Calculated properties

gallium(III) phosphide (GaP), gold replacing gallium (AuGa), μ_tot(q = -1) = 1 μB, μ_tot(q = -2) = 0 μB by HSE06 → ΔQ in the one-dimensional configuration coordinate diagram (-1/-2) 2.06 amu^½ Å, largest shift in atomic position between the relaxed -1 and -2 charge states 0.08 Å
monoclinic HfO2 [P21/c], Br on O's site, on the O site with 3 Hf neighbours at a mean 2.08 Å, net spin 1 μB at charge 0 and 0 μB at charge -1 by HSE06 → ΔQ in the one-dimensional configuration coordinate diagram (0/-1) 1.86 amu^½ Å, largest shift in atomic position between the relaxed 0 and -1 charge states 0.13 Å
alpha-aluminum oxide [R-3c], sulfur replacing oxygen (SO), N↑ − N↓ equivalent to 1 μB at q = +3 and 0 μB at q = +2, higher-lying local minimum at q = +3 by HSE06 (remark: one charge is never the lowest (negative U)) → ΔQ in the one-dimensional configuration coordinate diagram (+3/+2) 2.53 amu^½ Å, largest shift in atomic position between the relaxed +3 and +2 charge states 0.33 Å
monoclinic ZrO2 [P21/c], Re on Zr's site, net spin 3 μB at charge 0 and 2 μB at charge -1 by DD-r²SCAN → ΔQ in the one-dimensional configuration coordinate diagram (0/-1) 1.31 amu^½ Å, largest shift in atomic position between the relaxed 0 and -1 charge states 0.14 Å
H_i near the SiO2/Si0.75Ge0.25(001) interface, Si0.75Ge0.25 coherently strained to Si, host a-SiO2, depth from interface 1: 5.4 Å, bonded neighbors: 1 O at q = +1, 1 Si at q = -1 by HSE06 (remark: one site in one model; its depth differs with its charge; this method missed its lab check; includes rebonding) → ΔQ = (Σ mi ΔR_i²)^½ between charge states +1 and -1 6.7 amu^½ Å
alpha-quartz silicon dioxide, germanium replacing silicon (GeSi), μ_tot(q = 0) = 0 μB, μ_tot(q = -1) = 1 μB by DD-r²SCAN (remark: the same atoms are lower as another defect) → ΔQ in the one-dimensional configuration coordinate diagram (0/-1) 5.76 amu^½ Å, largest shift in atomic position between the relaxed 0 and -1 charge states 0.77 Å
silicon (Si), osmium at an interstitial site (Os_i), μ_tot(q = +1) = 1 μB, μ_tot(q = 0) = 2 μB by r2SCAN → ΔQ in the one-dimensional configuration coordinate diagram (+1/0) 0.52 amu^½ Å, largest shift in atomic position between the relaxed +1 and 0 charge states 0.03 Å
gallium(III) nitride (GaN), scandium replacing gallium complexed with a missing nitrogen atom (ScGa–VN), μ_tot(q = 0) = 1 μB, μ_tot(q = -1) = 2 μB by r2SCAN (remark: the spin is unsure; one charge would lose its carrier to a band) → ΔQ in the one-dimensional configuration coordinate diagram (0/-1) 2.15 amu^½ Å, largest shift in atomic position between the relaxed 0 and -1 charge states 0.12 Å
beta-Si3N4 [P63/m], P on N's site, on the N site with 3 Si neighbours at a mean 1.74 Å, net spin 1 μB at charge -1 and 0 μB at charge -2, in a metastable form at charge -2 by HISS (remark: one charge is never the lowest (negative U)) → ΔQ in the one-dimensional configuration coordinate diagram (-1/-2) 2.39 amu^½ Å, largest shift in atomic position between the relaxed -1 and -2 charge states 0.24 Å
Ga vacancy near the interface of Al2O3 on GaN(0001), 0.8-Å depth in GaN relative to interface 1, (0001) (Ga-polar) GaN face adjoining Al2O3, bonded to 3 N plus 1 O atoms by HSE06 (remark: one site in one model; the defect moves or rebonds away from this site; includes a wider rearrangement of the stack; not converged with the cell's size; this method missed its lab check; includes rebonding) → ΔQ = (Σ mi ΔR_i²)^½ between charge states +2 and -2 22.7 amu^½ Å
cubic boron arsenide, missing boron atom (VB), μ_tot(q = 0) = 3 μB, μ_tot(q = -1) = 2 μB by r2SCAN (remark: the spin is unsure) → ΔQ in the one-dimensional configuration coordinate diagram (0/-1) 1.47 amu^½ Å, largest shift in atomic position between the relaxed 0 and -1 charge states 0.07 Å
zinc-blende SiGe [F-43m], Hg on Si's site, an ordered alloy, net spin 2 μB at charge 0 and 1 μB at charge -1 by r2SCAN (remark: the spin is unsure) → ΔQ in the one-dimensional configuration coordinate diagram (0/-1) 1.19 amu^½ Å, largest shift in atomic position between the relaxed 0 and -1 charge states 0.05 Å